Simulation summary

## CoNiIrSi$_{6}$ in Imm2
PBEsol results
density of states within about 0.4 eV of the Fermi level: 0.267 states/eV per atom
energy of mixing from CoNi2Si6 and CoIr2Si6 in the Immm structure: -7.636 meV/atom

## Ti2NbRu4Al in R-3m, Pb substituting for Al, 1 in 4
AM05 results
density of states within about 0.4 eV of the Fermi level: 0.269 states/eV per atom

## WVS2Se2 in P3m1, As substituting for S (next to 3 W), 25% As
LDA results
density of states within about 0.4 eV of the Fermi level: 0.584 states/eV per atom
spin polarisation near the Fermi level: -3.56 %
net spin moment of the cell: 0.539 μB
largest spin moment on one atom: 0.359 μB

## MoReS$_{2}$Te$_{2}$ in Imm2
r2SCAN+rVV10 results
density of states within about 0.4 eV of the Fermi level: 0.372 states/eV per atom

## TaMoN$_{2}$ in P$\bar{3}$m1, P-on-N substitution (site 2 of 2), 12.5% P substitution
r2SCAN results
density of states within about 0.4 eV of the Fermi level: 0.402 states/eV per atom

## IrO2 in P42/mnm, Hf substituting for Ir, 1 in 8
PBE results
density of states within about 0.4 eV of the Fermi level: 0.454 states/eV per atom

## hexagonal TiB$_{2}$
r2SCAN results
density of states within about 0.4 eV of the Fermi level: 0.127 states/eV per atom

## Zr$_{3}$C$_{2}$ in R$\bar{3}$c
LDA results
density of states within about 0.4 eV of the Fermi level: 0.615 states/eV per atom